Computed values

crystal, symmetry, system, method, result
tetragonal platinum monosulfide (PtS), P42/mmc, (110) plane strained biaxially by -2.4%, PET-OMat-S (machine-learned potential), elastic strain energy 8.954 meV/atom; average in-plane stress (tensile positive) -3.107 GPa
monoclinic Pb3Sn3SeS5, Cm, (100) plane strained biaxially by +0.75%, PBEsol, elastic strain energy 0.655 meV/atom; average in-plane stress (tensile positive) 0.535 GPa
β-vanadia, -, (001) plane strained biaxially by +1.2%, SCAN+rVV10, elastic strain energy 2.647 meV/atom; average in-plane stress (tensile positive) 3.207 GPa
orthorhombic ordered Si0.5Sn0.5, Fmmm, (010) plane strained biaxially by +1.6%, r2SCAN, elastic strain energy 5.087 meV/atom; average in-plane stress (tensile positive) 1.728 GPa
GaAl3N2P2, P3m1, +1.5% biaxial strain in the (0001) plane, MACE-MPA-0 (machine-learned potential), elastic strain energy 3.598 meV/atom; average in-plane stress (tensile positive) 2.418 GPa
orthorhombic Ga4AlP4Sb, Imm2, (001) plane strained biaxially by -3%, GFN1-xTB (tight binding), elastic strain energy 13.96 meV/atom; average in-plane stress (tensile positive) -3.344 GPa
β-tellurium(VI) oxide, -, under uniaxial strain of +0.8% in the [0001] direction, PBEsol, elastic strain energy 0.404 meV/atom; σ_uniaxial (tensile > 0) 1.436 GPa
3C-carborundum, F-43m, (111) plane strained biaxially by +1%, EDIP (force field), elastic strain energy 3.252 meV/atom; average in-plane stress (tensile positive) 4.959 GPa
Mg5Se2Te3, I-4m2, "+1.6% uniaxial strain along [001], other dimensions held", PBEsol, elastic strain energy 1.111 meV/atom; σ_uniaxial (tensile > 0) 0.733 GPa
hexagonal YTlSe2 (yttrium thallium selenide), P63/mmc, (0001) plane strained biaxially by +1%, PET-OMat-S (machine-learned potential), elastic strain energy 1.327 meV/atom; average in-plane stress (tensile positive) 0.715 GPa
rhombohedral NaLi2BiBr6 (sodium lithium bismuth bromide), R-3, "(0001) biaxial strain, ε_∥ = +2.25%, ε_⊥ = 0", r²SCAN+SOC, elastic strain energy 4.077 meV/atom; average in-plane stress (tensile positive) 0.936 GPa
WZ indium(III) phosphide, -, under uniaxial strain of -2.4% in the [11-20] direction, GFN1-xTB (tight binding), elastic strain energy 3.651 meV/atom; σ_uniaxial (tensile > 0) -1.819 GPa
monoclinic InAlSe2Te, Cm, "(001) biaxial strain, ε_∥ = +1.6%, ε_⊥ = 0", r²SCAN+rVV10, elastic strain energy 5.313 meV/atom; average in-plane stress (tensile positive) 1.972 GPa
alpha-silver gallate, -, under uniaxial strain of +2% in the [11-20] direction, PET-OMAD-S (machine-learned potential), elastic strain energy 2.693 meV/atom; σ_uniaxial (tensile > 0) 3.566 GPa
trigonal PbCdSnS3 (lead cadmium tin sulfide), P3m1, (0001) plane strained biaxially by +1.5%, LDA, elastic strain energy 2.935 meV/atom; average in-plane stress (tensile positive) 1.439 GPa
post-perovskite magnesium metagermanate, Cmcm, under uniaxial strain of +1.5% in the [010] direction, PET-OMat-S (machine-learned potential), elastic strain energy 1.917 meV/atom; σ_uniaxial (tensile > 0) 4.345 GPa